Task: estimate the HSE06 on r²SCAN+rVV10 geometries result for monoclinic HfO₂ (P21/c) alloyed with Al and Ta at 3.12% and 3.12% of the metal sites, respectively (fully relaxed, single Hf₃₀AlTaO₆₄ SQS) (remark: not checked against measurements).
Answer: top of the occupied states relative to that of the polar Pca2_1 phase, anion-aligned 0.02 eV and lowest unoccupied level relative to that of the polar Pca21 phase, aligned at the anions -0.04 eV